Computed values

- cubic Ba2RuFeO6 (Fm-3m, cubic), -0.75% strain applied along the [111] axis: DFT (r2SCAN) net spin moment 0.8 μ_B/atom
- orthorhombic Fe3GaN (Cmcm, orthorhombic), +1.5% biaxial strain in (001), no Poisson relaxation: hybrid DFT (HSE06) net spin moment 1.9 μ_B/atom
- orthorhombic CoAl2SO8 (Cmmm, orthorhombic), biaxially strained by -1.6% in the (001) plane: r²SCAN-L net spin moment 0.1 μ_B/atom
- HfFeCd4 (F-43m): DFT (PBEsol) (remark: not the ground state; doubtful) net spin moment 0.2 μ_B/atom
- Co7Sn (Fm-3m): LDA+SOC net spin moment 1.1 μ_B/atom
- YMnNi4 (F-43m): r²SCAN+rVV10 net spin moment 0.9 μ_B/atom
- orthorhombic Mn2PdAu3 (Cmmm, orthorhombic): DFT (PBEsol) net spin moment 0.0 μ_B/atom
- LaCmBr3Cl3 (P-6), +3% uniaxial strain along [11-20], other dimensions held: DFT (r2SCAN) net spin moment 0.9 μ_B/atom
- Co3Pt2Pd5 (P4/mmm): DFT (PBEsol) net spin moment 0.8 μ_B/atom
- cubic Co2NiAl (Fm-3m, cubic): DFT (PBEsol) net spin moment 0.6 μ_B/atom
- orthorhombic Ir3Fe3Pd (Cmcm, orthorhombic), at 9 gigapascals: SCAN net spin moment 0.0 μ_B/atom
- tetragonal TiPd2Co (P4/mmm, tetragonal): MS2 net spin moment 0.2 μ_B/atom
- tetragonal Li2MnCl4 (I-42m, tetragonal), 120° spiral magnetic order: DFT (PBEsol) net spin moment 0.0 μ_B/atom
- cubic TiF3Cl (Pm-3m, cubic): DFT (PBEsol) (remark: doubtful: the run may have ended in a false, metastable or unconverged electronic or spin state) net spin moment 0.0 μ_B/atom
- VIn3O6 (R3), spins alternating (10-10) planes: DFT (r2SCAN) net spin moment 0.0 μ_B/atom
- Mn4NiC2As (P-6m2): HISS net spin moment 1.5 μ_B/atom
- tetragonal LaMnTiSi2 (I-4m2, tetragonal): MS-PBEl (remark: doubtful) net spin moment 0.3 μ_B/atom
- trigonal Sr3MgFe2O9 (P-3m1, trigonal), biaxially strained by -4.5% in the (0001) plane: SOGGA11 net spin moment 0.0 μ_B/atom
- tetragonal URhSn5 (P4/mmm, tetragonal): hybrid DFT (HSE06) net spin moment 0.4 μ_B/atom
- orthorhombic Ti3WAlCo (Amm2, orthorhombic): MS-PBEl net spin moment 0.1 μ_B/atom
- MnPtO4 (C2/m): vdW-DF2 net spin moment 0.5 μ_B/atom
- trigonal Pr2O2S (P-3m1, trigonal): MS-B86bl (remark: doubtful: the cell isn't fully relaxed) net spin moment 0.8 μ_B/atom
- orthorhombic SrV10O15 (Cmce, orthorhombic): optB88-vdW net spin moment 0.2 μ_B/atom
- orthorhombic Cu2ZnTiTe4 (Aem2, orthorhombic): DFT (r2SCAN) net spin moment 0.0 μ_B/atom
- cubic Rb2UBr6 (Fm-3m, cubic), +4.5% biaxial strain in (001), no Poisson relaxation: DFT (PBEsol) net spin moment 0.2 μ_B/atom
- monoclinic Ca2CoNi3 (C2/m, monoclinic), lattice fixed to that of Ca2CoPt3: DFT-LDA net spin moment 0.0 μ_B/atom
- cubic KAc2OsSe6 (Fm-3m, cubic): DFT-LDA net spin moment 0.0 μ_B/atom
- trigonal Tl3ErV2O8 (P-3m1, trigonal): DFT (PBEsol) net spin moment 0.2 μ_B/atom
- PdFe2Te4 (C2/m), spins up-up-down-down: DFT (PBEsol) net spin moment 0.0 μ_B/atom
- cubic ReFe2Si (Fm-3m, cubic): DFT-LDA net spin moment 0.6 μ_B/atom
- trigonal MgBeMn4Se6 (P3m1, trigonal): DFT (PBEsol) net spin moment 1.6 μ_B/atom
- PbRhF6 (R-3m), on the lattice of BaRhF6: DFT (r2SCAN) net spin moment 0.1 μ_B/atom